Simulation summary

LDA against the same structure gives rock-salt ScS (space group Fm-3m) (compare: structure) a ΔE (LDA) relative to the lower-lying structure reported for this attempt of 19 meV per atom.
LDA against the same structure predicts that the Zr-Ga compound ZrGa2 (space group #65) (compare: structure) has a ΔE (LDA) relative to the lower-lying structure reported for this attempt of 15 meV per atom.